At the OFR2 level, the Ti_{Cr} defect in cubic K2LiCrF6 (space group Fm-3m, cubic) (1 in 4) (remark: doubtful: it includes the strain energy of another functional's geometry) shows a substitutional energy of -1.91 eV.
At the LDA level, Fe2PdNi (space group I4/mmm) shows a N(E) within ~0.2 eV of EF of 0.666 states/eV per atom, an average electron speed at the Fermi level of 4.155 10⁵ m/s, a spin polarization near the Fermi level of -40.28 % and a largest local magnetic moment (spin contribution) of 2.646 Bohr magnetons.
At the vdW-DF3-opt2 level, the W_{V} defect in rhombohedral Y2VIr3 (space group R-3m, rhombohedral) (1 in 4) shows a N(E) within ~0.4 eV of EF of 0.584 states/eV per atom.
According to PBEsol, monoclinic La6GeTe3S2 (space group C2/m, monoclinic) (remark: without LO-TO splitting) has an ω_max(Γ) of 243 cm⁻¹.
According to r²SCAN, the monoclinic RbAuSeS2 (010) surface (space group C2/c, monoclinic) (12.4 Å film) has an E_surf of 0.10 J/m2.
At the HSE06 level, monoclinic Na3Tl2Br5 (space group C2/m, monoclinic) shows a calculated minimum vertical band gap of 4.364 eV.
According to r²SCAN, a neutral Au-on-La antisite in LaCuAuGe2 (space group I-4m2) (25-atom cell, from the pure elements) has an E_f of 4.70 eV.
According to r²SCAN, the In_{Si} defect (site 2 of 2) in rhombohedral W2TiSi2C5 (space group R3m, rhombohedral) (1 in 8) has a substitutional energy of 2.07 eV.
At the LDA level, the (100) surface of Cs2Te3 (space group Immm) (6.6 Å film) shows a work function of 3.85 eV.
At the r²SCAN level, the orthorhombic ZrNbSb (100) surface (space group Pnma, orthorhombic) (11.0 Å film) shows an average nearest-neighbor distance of 2.808 Å, a height difference between the highest and lowest nuclei in the film of 9.604 Å and a minimum interatomic distance of 2.687 Å.
According to PBEsol, the trigonal Pt2PdTe6 (10-10) surface (space group P-31m, trigonal) (12.1 Å film) has an E_surf of 0.89 J/m2.
According to r²SCAN, the tetragonal Zr4ZnGa (101) surface (space group P4/mcc, tetragonal) (6.1 Å film) has a work function of 3.62 eV.
According to PBEsol, the monoclinic ordered Hf0.5Ti0.5S2 (001) surface (space group P2_1, monoclinic) (12.2 Å film) has an ionisation energy of 5.28 eV.
According to LDA, the Zn_{Cu} defect (site 1 of 3) in orthorhombic Cu5In (space group Cmmm, orthorhombic) (1 in 30) has a N(E) within ~0.4 eV of EF of 0.298 states/eV per atom.
According to optPBE-vdW, the (010) surface of Ta11Nb (space group Cmmm) (7.0 Å film) (remark: doubtful: it includes the strain energy of another functional's geometry) has an E_surf of 2.47 J/m2.
According to r²SCAN, Ag2GaBO4 (space group I-4) (remark: doubtful) has a directional harmonic mean hole mass ⟨1/mh*⟩⁻¹ of 3.095 m0.
At the r²SCAN level, the monoclinic In2Ga2As3Sb (010) surface (space group Cm, monoclinic) (4.2 Å film) shows a calculated minimum vertical band gap of 1.895 eV.
At the PBEsol level, the monoclinic Zr2NiS4 (010) surface (space group Cm, monoclinic) (3.6 Å film) shows an ionisation energy of 5.33 eV.
According to WC, the orthorhombic TiVO4 (110) surface (space group Pmma, orthorhombic) (5.3 Å film) (remark: doubtful: it includes the strain energy of another functional's geometry) has an E_surf of 1.05 J/m2.
At the HSE06 level, the orthorhombic Hf5Ga (010) surface (space group Cmmm, orthorhombic) (6.5 Å film) shows a N(E) within ~0.2 eV of EF of 1.388 states/eV per atom.
According to r²SCAN, cubic ordered CdTe0.75Se0.25 (space group P-43m, cubic) has a directional harmonic mean hole mass ⟨1/mh*⟩⁻¹ of 0.206 m0, a max. Γ phonon freq. (computed cell) of 162.5 cm⁻¹ and a formation energy referenced to the F-43m phases of CdSe and CdTe of 10.70 meV per atom.
At the MACE-MPA-0 (machine-learned potential) level, the Pt_{Ti} defect in trigonal TiPdGe (space group P31m, trigonal) (1 in 9) shows a substitutional energy of 0.93 eV.
At the optB88-vdW level, the Br_{B} defect in AlB2-type titanium diboride (space group P6/mmm, hexagonal) (1 in 16) shows a N(E) within ~0.4 eV of EF of 0.378 states/eV per atom.
At the r²SCAN level, the neutral Rh_{Mo} defect in cubic MoRh7 (space group Fm-3m, cubic) (32-atom cell) shows a mean outward NN displacement Δr around the defect of 0.021 Å and a maximum host-atom displacement of 0.021 Å.